Calculated properties

With PBE0-D3(BJ)/SMD//B3LYP-D4 with no outer waters, we obtain for [ReO₃(OH)(H₂O)](aq) + C₆H₆O₂(aq) = [ReO₃(C₆H₅O₂)(H₂O)](aq) + H₂O (ligand, in any protonation state: catecholate) (remark: not checked against measurements, and ωB97M-V/SMD's mean absolute error on binding constants is 9.3 log units) a log K_eq at 25 °C of -2.1. With ωB97M-V/SMD//B3LYP-D4 with 12 explicit outer waters, we obtain for ligand substitution in aqueous medium ([Zr(OH)₄(H₂O)₂] + C₄H₆O₅ ⇄ [Zr(C₄H₄O₅)(OH)₂(H₂O)₂] + 2 H₂O) (ligand, in any protonation state: L-malate) (remark: not checked against measurements, and ωB97M-V/SMD's mean absolute error on binding constants is 2.5 log units) a log K_eq at 25 °C of 7.9 and a standard reaction Gibbs energy at 25 °C of -45.0 kJ/mol. With PBE0-D3(BJ)/SMD//B3LYP-D4 with no outer waters, we obtain for ligand substitution in aqueous medium ([NbO(OH)₃(H₂O)₂] + C₁₀H₁₆N₂O₈ ⇄ [NbO(C₁₀H₁₃N₂O₈)(H₂O)] + 4 H₂O) (ligand, in any protonation state: ethylenediaminetetraacetate) (remark: not checked against measurements, and ωB97M-V/SMD's mean absolute error on binding constants is 9.3 log units) a log K_eq at 25 °C of 15.5. With ωB97M-V/SMD//B3LYP-D4 with no outer waters, we obtain for the reaction of [MoO₂(C₆H₄O₂)(OH)(H₂O)]⁻ with C₆H₆O₂ in water to give [MoO₂(C₆H₄O₂)(C₆H₅O₂)(H₂O)]⁻ and H₂O (ligand, in any protonation state: catecholate) (remark: not checked against measurements, and ωB97M-V/SMD's mean absolute error on binding constants is 9.3 log units) a log K_eq at 25 °C of -0.1 and a standard reaction Gibbs energy at 25 °C of 0.7 kJ/mol. With LC-ωPBE-D3(BJ)/SMD//B3LYP-D4 with no outer waters, we obtain for [Hf(OH)₄(H₂O)₂](aq) + C₈H₆O₄(aq) = [Hf(C₈H₄O₄)(OH)₂(H₂O)₃](aq) + H₂O (ligand, in any protonation state: phthalate) (remark: not checked against measurements, and ωB97M-V/SMD's mean absolute error on binding constants is 9.3 log units) a log K_eq at 25 °C of 7.3. Calculations on the addition of C₃H₆O₃ to [WO₃(OH)]⁻ in water to give [WO₂(C₃H₄O₃)(OH)(H₂O)]⁻ (ligand, in any protonation state: L-lactate) with ωB97M-V/SMD//B3LYP-D4 with 12 explicit outer waters plus a DLPNO-CCSD(T) correction found without them (remark: not checked against measurements, and ωB97M-V/SMD's mean absolute error on binding constants is 2.5 log units) yield a log K_eq at 25 °C of 9.0. With ωB97M-V/C-PCM//B3LYP-D4 with no outer waters, we obtain for aqueous complex formation ([Hf(HPO₄)(H₂O)₆]^2+ + H₃PO₄ = [Hf(H₂PO₄)₂(H₂O)₆]^2+) (ligand, in any protonation state: phosphate) (remark: not checked against measurements, and ωB97M-V/SMD's mean absolute error on binding constants is 9.3 log units) a log K_eq at 25 °C of 9.9.